Calculated properties

Within ωB97X-D3(BJ), the transition state of the gas-phase protolysis MoCl5 + CH3CH(CH3)OH → Mo(CH3CH(CH3)O)Cl4 + HCl (doublet path) is found to have a magnitude of the imaginary wavenumber of 953 cm-1, a sum of Hirshfeld atomic charges Σq over the fragment from reactant 1 of -0.11 e and a net spin population on the first reactant fragment of 1.00.